With r²SCAN+rVV10 on r²SCAN geometries, we obtain for one impact of a neutral 25 eV F atom on W(110) without adsorbates (normal incidence, aimed 0.1 Å from the topmost W atom, impact parameters 0.10 Å to top-layer W and 1.48 Å to W lying 2.1 Å below the top, slab temperature 0 K, at maximum force on the projectile) (remark: not checked against measurements; the pseudopotentials make the closest collision's repulsion too high; one trajectory, not a mean) a potential energy (relative to the slab at rest and the projectile far away) of 22.83 eV.
Calculations on one impact of a neutral 4 eV Xe atom on Pt(111) without adsorbates (polar angle of incidence 45°, impact parameters of 0.70 Å and 1.57 Å with respect to two first-layer Pt atoms, surface temperature 0 K, evaluated when the force on the projectile peaks) with r²SCAN+rVV10 on r²SCAN geometries (remark: not checked against measurements; one trajectory, not a mean) yield a potential energy (relative to the slab at rest and the projectile far away) of 1.52 eV.
With RPBE on r²SCAN geometries, we obtain for one impact of a neutral 15 eV Ar atom on Si(100)-(2×1), with one Br on each dimer atom (incident along the normal, aimed at a point 0.1 Å from the highest atom, which is Br, on a line that passes 0.10 Å from Br 2.1 Å above the top and 0.70 Å from Si at the top, slab at 0 K, at the moment of the greatest force on the projectile) (remark: not checked against measurements; one trajectory, not a mean) a potential energy (relative to the slab at rest and the projectile far away) of 10.91 eV.
With r²SCAN+rVV10 on r²SCAN geometries, we obtain for one impact of a neutral 25 eV H atom on fluorinated m-HfO2(-111) slab with F coverage of 18.3 nm⁻² (incident along the normal, aimed at a point 0.1 Å from the highest Hf atom, on a line that passes 0.54 Å from F 1.8 Å above the top and 0.10 Å from Hf at the top, slab at 0 K, at the moment of the greatest force on the projectile) (remark: not checked against measurements; one trajectory, not a mean) a potential energy (relative to the slab at rest and the projectile far away) of 11.65 eV.